Calculated properties

compound & space group & method & remark & result \\
\hline
BeZnSnPbP$_{4}$ & I$\bar{4}$, tetragonal & PET-OMat-S (machine-learned potential) & - & G$_{Hill}$ 39.66 GPa; VRH-averaged elastic modulus E 98.84 GPa; second-order elastic constant C$_{11}$ 100.1 GPa; second-order elastic constant C$_{12}$ 46.34 GPa; second-order elastic constant C$_{13}$ 47.61 GPa; second-order elastic constant C$_{33}$ 101.1 GPa \\
Au$_{2}$Cu$_{3}$ & R$\bar{3}$m, rhombohedral & MACE-MPA-0 (machine-learned potential) & - & G$_{Hill}$ 37.22 GPa; VRH-averaged elastic modulus E 100.9 GPa; second-order elastic constant C$_{11}$ 168.3 GPa; second-order elastic constant C$_{12}$ 86.64 GPa; second-order elastic constant C$_{13}$ 83.93 GPa; second-order elastic constant C$_{33}$ 208.6 GPa \\
In$_{2}$Al$_{2}$AsSb$_{3}$ & R3m, rhombohedral & PET-MAD-S 1.6 (machine-learned potential) & - & G$_{Hill}$ 23.71 GPa; VRH-averaged elastic modulus E 61.26 GPa; second-order elastic constant C$_{11}$ 85.68 GPa; second-order elastic constant C$_{12}$ 33.36 GPa; second-order elastic constant C$_{13}$ 27.52 GPa; second-order elastic constant C$_{33}$ 93.88 GPa \\
CsRbAuAs & Ama2, orthorhombic & PET-MAD-S 1.6 (machine-learned potential) & - & G$_{Hill}$ 6.38 GPa; VRH-averaged elastic modulus E 17.05 GPa; maximum phonon frequency at Γ (simulation cell) 199.4 cm-1; ν$_{VRH}$ 0.336; v$_{L}$ (polycrystal) 2.113 km s⁻¹; transverse elastic wave velocity in the polycrystal 1.051 km s⁻¹ \\
LiMgHgBi & F$\bar{4}$3m, cubic & PET-OMat-S (machine-learned potential) & - & G$_{Hill}$ 12.84 GPa; VRH-averaged elastic modulus E 34.82 GPa; second-order elastic constant C$_{11}$ 70.17 GPa; second-order elastic constant C$_{12}$ 25.32 GPa; second-order elastic constant C$_{44}$ 8.68 GPa; ν$_{VRH}$ 0.356 \\
Ag2 In2 S1 Se1 Te2 & C2, no. 5 & PBEsol & - & G$_{Hill}$ 14.04 GPa; VRH-averaged elastic modulus E 38.29 GPa; maximum phonon frequency at Γ (simulation cell) 279.4 cm-1; mixing energy relative to AgInSeTe and AgInSTe in the I212121 structure -0.793 meV atom⁻¹; ν$_{VRH}$ 0.363; v$_{L}$ (polycrystal) 3.356 km s⁻¹ \\
La4Te3SeS2 & Pm & PET-OMat-S+D3(BJ) (machine-learned potential) & - & G$_{Hill}$ 15.65 GPa; VRH-averaged elastic modulus E 39.56 GPa; maximum phonon frequency at Γ (simulation cell) 207.6 cm-1; mixing energy relative to La$_{2}$Te$_{2}$S and La$_{2}$Se$_{2}$S in the R$\bar{3}$m structure 3.707 meV atom⁻¹; ν$_{VRH}$ 0.264 \\
CaCu2Si & P63/mmc & PET-MAD-S 1.6 (machine-learned potential) & - & G$_{Hill}$ 42.32 GPa; VRH-averaged elastic modulus E 106.1 GPa; second-order elastic constant C$_{11}$ 189.3 GPa; second-order elastic constant C$_{12}$ 48.32 GPa; second-order elastic constant C$_{13}$ 23.51 GPa; second-order elastic constant C$_{33}$ 106.8 GPa \\
FeMo$_{3}$Al$_{2}$ & P3m1, trigonal & EAM (force field) & not the ground state & G$_{Hill}$ 48.57 GPa; VRH-averaged elastic modulus E 128.5 GPa; maximum phonon frequency at Γ (simulation cell) 290.1 cm-1; mixing energy relative to Fe$_{2}$Al and Mo$_{2}$Al in the P$\bar{3}$m1 structure 19.82 meV atom⁻¹; ν$_{VRH}$ 0.322; v$_{L}$ (polycrystal) 5.145 km s⁻¹ \\
SrCa3Ag8 & Cm & SevenNet-l3i5 (machine-learned potential) & - & G$_{Hill}$ 13.40 GPa; VRH-averaged elastic modulus E 36.69 GPa; maximum phonon frequency at Γ (simulation cell) 162.0 cm-1; mixing energy relative to CaAg$_{2}$ and SrAg$_{2}$ in the Imma structure 5.363 meV atom⁻¹; ν$_{VRH}$ 0.369; v$_{L}$ (polycrystal) 3.272 km s⁻¹ \\
SnInAsSe & P3m1, trigonal & rev-vdW-DF2 & - & G$_{Hill}$ 18.20 GPa; VRH-averaged elastic modulus E 45.59 GPa; second-order elastic constant C$_{11}$ 76.18 GPa; second-order elastic constant C$_{12}$ 20.13 GPa; second-order elastic constant C$_{13}$ 19.74 GPa \\
SrCu2SiS4 & I-42m & PET-MAD-S 1.6 (machine-learned potential) & - & G$_{Hill}$ 21.82 GPa; VRH-averaged elastic modulus E 58.86 GPa; second-order elastic constant C$_{11}$ 105.9 GPa; second-order elastic constant C$_{12}$ 70.42 GPa; second-order elastic constant C$_{13}$ 53.79 GPa; second-order elastic constant C$_{33}$ 60.73 GPa \\
SiSbSe$_{3}$ & R$\bar{3}$, rhombohedral & MACE-MPA-0+D3(BJ) (machine-learned potential) & - & G$_{Hill}$ 10.54 GPa; VRH-averaged elastic modulus E 27.25 GPa; second-order elastic constant C$_{11}$ 56.32 GPa; second-order elastic constant C$_{12}$ 20.65 GPa; second-order elastic constant C$_{13}$ 6.89 GPa; second-order elastic constant C$_{33}$ 30.07 GPa \\
Co$_{4}$GaSn$_{3}$ & Pmmm, orthorhombic & PET-OMat-S (machine-learned potential) & - & G$_{Hill}$ 26.34 GPa; VRH-averaged elastic modulus E 73.93 GPa; maximum phonon frequency at Γ (simulation cell) 223.1 cm-1; ν$_{VRH}$ 0.404; v$_{L}$ (polycrystal) 4.194 km s⁻¹; transverse elastic wave velocity in the polycrystal 1.686 km s⁻¹ \\
Rb2NaLiSe2 & P-4m2 & PET-MAD-S 1.6 (machine-learned potential) & - & G$_{Hill}$ 12.14 GPa; VRH-averaged elastic modulus E 31.02 GPa; second-order elastic constant C$_{11}$ 42.99 GPa; second-order elastic constant C$_{12}$ 10.45 GPa; second-order elastic constant C$_{13}$ 17.32 GPa; second-order elastic constant C$_{33}$ 33.28 GPa \\
Mg2LaAg & F-43m & SevenNet-l3i5 (machine-learned potential) & - & G$_{Hill}$ 13.70 GPa; VRH-averaged elastic modulus E 37.22 GPa; second-order elastic constant C$_{11}$ 58.06 GPa; second-order elastic constant C$_{12}$ 36.79 GPa; second-order elastic constant C$_{44}$ 16.22 GPa; ν$_{VRH}$ 0.359 \\